Computed values

Cu3In (I4/mmm), Pd substituting for Cu (site 2 of 2), 1 in 24
functional: r2SCAN meta-GGA
unit-cell parameter a: 3.823 Å
length of lattice vector c: 7.623 Å
avg. dopant–NN distance (12 neighbors): 2.736 Å
volume change per atom: 0.785 %

ZnBa2Si3 (Fmmm), V_{Si}^0 center (site 2 of 2), 24-atom supercell
functional: OFR2
density of states N(E) averaged over approximately E_F ± 0.4 eV: 0.470 states/eV per atom

AgSn (I4/m), (100) surface, 10.6 Å film
functional: HSE06 hybrid DFT
calculated band gap: 0.00 eV

MnFe2CoNi2 (P4/mmm)
functional: GGA-PBEsol
lowest Γ-point phonon frequency excluding acoustic modes (imaginary reported as negative): 112.2 1/cm

(10-10) Zn6Ti2Sc surface (P6/mmm), slab thickness = 6.4 Å
functional: r2SCAN+rVV10
density of states N(E) averaged over approximately E_F ± 0.2 eV: 1.095 states/eV per atom

cupric oxide (P4_2/mmc), Ge_{O} center, sublattice concentration 1/16
functional: GGA-PBEsol
substitution energy E_sub: 2.63 eV

SnGe3 (Cmcm), (001) surface, 6.3 Å film, hydrogen-capped
functional: r2SCAN meta-GGA
electron affinity: 3.38 eV

dihafnium sulfide (P6_3/mmc), La_{Hf} center, sublattice concentration 1/16
functional: vdW-DF-C09
remark: doubtful: it includes the strain energy of another functional's geometry
substitution energy E_sub: 1.49 eV

NbLaBa2O6 (C2/m), In_{Nb} center, sublattice concentration 1/4
functional: r2SCAN meta-GGA
substitution energy E_sub: 8.77 eV

Ta2WMoN4 (P2/m), Bi substituting for Ta (site 2 of 2), 1 in 8
functional: PET-OMat-S (machine-learned potential)
substitution energy E_sub: 6.63 eV

La6CSb2, slab cut parallel to the (111) plane, thickness: approx. 12 Å, indexing: ordered cell, substitution: Gd for outermost La
functional: GGA-PBEsol
electron work function: 3.40 eV

(100) ScLa2Ge2 surface (P4/mbm), slab thickness = 14.9 Å
functional: r2SCAN meta-GGA
surface energy γ: 1.28 J/m^2